Calculated properties

Q: What does HISS give for monoclinic strontium technetium oxide (SrTcO3) in C2/m?
A: The calculated band gap Eg is 2.19 eV.

Q: What does HSE06 give for an orthorhombic Ga5N2P2As(100) slab in Imm2 (film 3.6 angstroms in thickness)?
A: The calculated band gap Eg is 1.31 eV.

Task: estimate the r2SCAN+SOC result for the (10-11) surface of Nb3W2Mo2 in R-3m (3.8 Å film).
Answer: calculated band gap Eg 0.00 eV

Q: What does HSE06 give for MnP-type vanadium monosulfide?
A: The calculated band gap Eg is 0.00 eV.

Q: What does HSE06 give for a (10-10)-oriented surface of trigonal magnesium iridium antimonide (Mg2Ir3Sb) in P-3m1 (film 15.3 angstroms in thickness)?
A: The calculated band gap Eg is 0.00 eV.

Task: estimate the r2SCAN result for a tetragonal Ir2CaSiGe(100) slab in P4/nmm (film 4.1 angstroms in thickness).
Answer: calculated band gap Eg 0.00 eV

Task: estimate the HSE06 result for triclinic Tl2Ag2S3Se in P1.
Answer: calculated band gap Eg 0.34 eV

Q: What does HSE06 give for a hexagonal Y2TeS(11-20) slab in P6_3/mmc (film 8.0 angstroms in thickness)?
A: The calculated band gap Eg is 0.00 eV.